DFT results

Q: What does hybrid DFT (HSE06) give for Tl3In2I5 (C2/m)?
A: The lattice parameter a is 16.60 Å, the cell length b is 5.006 Å, the length of lattice vector c is 12.26 Å, the mass density is 5.532 g/cc, the mean nearest-neighbor separation is 3.531 Å and the conventional-cell β is 119.5 °.

Task: estimate the DFT (PBEsol) result for Cd2ZnSe2Te (Cm).
Answer: lattice parameter a 7.417 Å, cell length b 4.289 Å, length of lattice vector c 10.63 Å, mass density 5.657 g/cc, mean nearest-neighbor separation 2.600 Å and average distance from Se to its 4 nearest neighbors 2.605 Å